crystal, symmetry, case, method, remark, result
Mg3Pd6AgAu2, C2/m, -, EAM (force field), -, bulk modulus 123 GPa
LaYCo, Immm, at 4 GPa, PET-OMat-S (machine-learned potential), without LO-TO splitting, highest zone-center phonon 190 cm-1
chalcopyrite LiInTe2, -, +1.6% equibiaxial strain in (110), DFT-PBEsol, -, "energy relative to the unstrained cell 2.294 meV/atom; mean in-plane stress, positive in tension 0.711 GPa"
ZrTaGa, Imma, -, rMS-RPBEl, -, density of states within about 0.2 eV of the Fermi level 0.770 states/eV per atom